DFT results

La5Pd2Ge (I4/mcm) was studied in r²SCAN, where its mean Bader atomic volume of lanthanum equals 26.3 Å³, its mean Bader atomic volume of palladium equals 29.2 Å³ and its mean Bader atomic volume of germanium equals 36.0 Å³.